Hf2CN [P4/mmm, #123], neutral v_Hf center (next to 4 C and 2 N), simulation box of 32 atoms
functional: PBE
mean radial displacement of the defect's first coordination shell (positive outward): 0.081 Å
displacement d_max of the most displaced host atom: 0.100 Å

Hf3NbO8 [Pmm2, #25], neutral v_Hf center (site 1 of 2), simulation box of 24 atoms
functional: PBEsol
mean radial displacement of the defect's first coordination shell (positive outward): 0.162 Å
displacement d_max of the most displaced host atom: 0.536 Å

Ge4Si [C2/m, #12], neutral v_Ge center (site 1 of 4), simulation box of 30 atoms
functional: PBEsol
mean radial displacement of the defect's first coordination shell (positive outward): -0.578 Å
displacement d_max of the most displaced host atom: 2.083 Å

Pd2Al3 [C2/m, #12], neutral v_Al center (11-fold site), biaxial ε∥ = -1.5% on (11-20), 30 atoms/cell
functional: PBEsol
mean radial displacement of the defect's first coordination shell (positive outward): -0.033 Å
displacement d_max of the most displaced host atom: 0.131 Å

Mg6Zn2BN [P4/mmm, #123], neutral v_B center, simulation box of 40 atoms
functional: PBE
mean radial displacement of the defect's first coordination shell (positive outward): -0.022 Å
displacement d_max of the most displaced host atom: 0.140 Å

C11b NbSi2 [I4/mmm], neutral Si vacancy, 27-atom cell
functional: PBEsol
mean radial displacement of the defect's first coordination shell (positive outward): 0.016 Å
displacement d_max of the most displaced host atom: 0.118 Å

NaLiTaNbO6 [R3], neutral Na vacancy, 40-atom cell
functional: PBEsol
mean radial displacement of the defect's first coordination shell (positive outward): 0.064 Å
displacement d_max of the most displaced host atom: 0.086 Å

In3P2As [Cm], neutral As-on-P antisite, 30-atom cell
functional: PBE
mean radial displacement of the defect's first coordination shell (positive outward): 0.066 Å
displacement d_max of the most displaced host atom: 0.069 Å

SnPtS2Se2 [Pm, #6], neutral Pt_S center (next to 1 Pt and 2 Sn), simulation box of 24 atoms
functional: r2SCAN+rVV10
mean radial displacement of the defect's first coordination shell (positive outward): -0.135 Å
displacement d_max of the most displaced host atom: 0.682 Å

TiNb2Mo4 [Cm, #8], neutral Nb_Ti center, simulation box of 28 atoms
functional: PBEsol
mean radial displacement of the defect's first coordination shell (positive outward): 0.007 Å
displacement d_max of the most displaced host atom: 0.028 Å

YSc3InN5 [Imm2, #44], neutral v_Sc center (site 2 of 3), simulation box of 30 atoms
functional: PBEsol
mean radial displacement of the defect's first coordination shell (positive outward): 0.174 Å
displacement d_max of the most displaced host atom: 0.191 Å

Hf2WTiC4 [C2/m, #12], neutral v_W center, simulation box of 32 atoms
functional: PBE
mean radial displacement of the defect's first coordination shell (positive outward): 0.092 Å
displacement d_max of the most displaced host atom: 0.123 Å

Ba2ScTaO6 [P4/mmm, #123], neutral v_Ba center, simulation box of 30 atoms
functional: PBE
mean radial displacement of the defect's first coordination shell (positive outward): 0.066 Å
displacement d_max of the most displaced host atom: 0.116 Å

Ge2Si [C2/m], neutral Si vacancy, under +0.5% of biaxial strain in the (001) plane ({311} on the underlying cubic axes), 36-atom cell
functional: PBEsol
mean radial displacement of the defect's first coordination shell (positive outward): -0.259 Å
displacement d_max of the most displaced host atom: 0.319 Å

LiCrTiO4 [Imma, #74], neutral v_Cr center, simulation box of 28 atoms
functional: PBEsol
mean radial displacement of the defect's first coordination shell (positive outward): 0.161 Å
displacement d_max of the most displaced host atom: 0.235 Å

Al2InN3 [Cmc21, #36], neutral v_N center (3-fold site), simulation box of 48 atoms
functional: PBE
mean radial displacement of the defect's first coordination shell (positive outward): 0.105 Å
displacement d_max of the most displaced host atom: 0.206 Å